I41/amd TiO2 (anatase) as a freestanding (001) slab 6 cation layers thick, 2×2 surface supercell (57 Å²), each surface carrying 2 additional O as peroxo species | r2SCAN+rVV10 (remark: not checked against measurements) | surface stress along the cell's 7.55 Å edge (positive if tensile) -1.21 N/m | surface stress perpendicular to the cell's 7.55 Å edge (positive if tensile) 3.18 N/m | magnitude of the shear surface stress along the cell's 7.55 Å edge 0.00 N/m